crystal & system & theory & remark & quadrupole coupling C_Q of ⁶⁷Zn [MHz] \\
\hline
amorphous InGaZnO4 cooled from the melt at 3 K/ps & Zn atom (bonded to 4 O; 3.24 Å from the defect) at interstitial H (charge +1; as a hydroxyl; nearest metals Ga at 2.3 Å, Zn at 2.4 Å, Zn at 2.5 Å, Ga at 2.6 Å and Zn at 3.2 Å) & LAK on r2SCAN geometries & such values missed their lab check; a learned potential made the glass & 15.4 \\